Simulation summary

Rh5Al2As (Pbam), (010) surface by r2SCAN → surface formation energy 2.03 J/m²
CdLi<sub>2</sub>Cl<sub>4</sub> (110) surface (Imma) by r²SCAN+rVV10 → χ (semilocal DFT) 3.33 eV, IE (semilocal DFT) 7.70 eV
W<sub>2</sub>BaO<sub>6</sub> (C2/m) by HSE06 → volume per atom 15.1 A^3/atom
BeCu<sub>2</sub>GeTe<sub>4</sub> (I-42m), elements: metals by r2SCAN → lowest antisite pair formation energy -0.01 eV
MgCdO2 (R-3m) by r²SCAN+rVV10 → electron DOS mass 0.26 m_e, m*<sub>DOS</sub>,h 10.62 m_e, minimum interband spacing to the next-higher band over near-edge electron states 4.68 eV, lightest principal electron mass 0.24 m_e, largest principal value of the conduction-band effective mass tensor 0.27 m_e, energy separation between the CBM and the opposite-spin conduction band edge 0.00 eV
magnesium hafnate (MgHfO<sub>3</sub>) (R3c) by r²SCAN's bands and phonons, by Fröhlich's formula → Fröhlich coupling constant α of the more strongly coupled carrier (r2SCAN phonons) 5.0
KSr<sub>2</sub>Si<sub>3</sub>O<sub>9</sub>H (P-1) by r2SCAN → volume per atom 13.7 A^3/atom
U<sub>3</sub>K<sub>2</sub>Te<sub>4</sub>O<sub>18</sub> (P-1) by HSE06 → computed smallest valence-to-conduction band separation at the same k-point 3.66 eV, computed E<sub>gap</sub> with SO coupling 3.34 eV
V<sub>4</sub>Al<sub>2</sub>O<sub>9</sub> (C2/c) by r²SCAN+U (remark: the magnetic order is undecided) → largest local moment 1.51 Bohr magnetons, saturation magnetic polarisation J<sub>s</sub> 0.00 T
YSbSe<sub>3</sub> (100) surface (Pnma) by r²SCAN+rVV10 → surface formation energy 0.38 J/m²
Bi<sub>2</sub>Se<sub>2</sub>S (Pnma) by the study of doping limits (r²SCAN+rVV10, against HSE06's band edges) → E<sub>C</sub> − E<sub>F</sub> at the n-type doping limit -0.02 eV, Fermi-level limit for hole doping, measured upward from the top of the valence band 0.24 eV, larger of the n-type and p-type doping limits 0.24 eV
LaGeS3 (P21/c) by HSE06 → valence band complexity factor N<sub>v</sub>*K* from HSE06 1.0, smallest principal hole effective mass (HSE06) 0.73 m_e, HSE06 hole effective mass along the heaviest direction 1.69 m_e, smallest HSE06-calculated vertical energy distance from the hole band to the next band near the VB edge 0.30 eV, assured hole Fermi surface complexity factor (HSE06) 1.0, assured DOS mass m<sub>d</sub>* for holes from HSE06 1.12 m_e